Calculated properties

With ωB97X-D3(BJ), we obtain for the W(CH2)(CH3)5 + NH3 abstraction channel of the gas-phase W(CH3)6 + NH2 reaction a new N–H bond length in the second product of 1.01 Å, a N-H Mayer BO (bond formed, product 2) of 1.00 and a Hirshfeld charge at the N center of the second product of -0.33 e.